Formula & Space group & System & Functional & Result \\
\hline
rhombohedral ScHf₂Fe₉ & R-3m, #166 & - & DFT-PBEsol & density of electronic states g(E) within roughly 0.4 eV on either side of the Fermi level 0.995 states/eV per atom; spin polarization around the Fermi energy -2.79 %; highest spin magnetic moment among all atomic sites 1.932 Bohr magnetons \\
orthorhombic LaPdZn & Pnma, #62 & +1% uniaxial strain along [001] & DFT-PBEsol & density of electronic states g(E) within roughly 0.4 eV on either side of the Fermi level 0.645 states/eV per atom; strain-induced change in total energy 0.167 meV per atom; axial stress under uniaxial loading (tensile positive) 0.399 GPa \\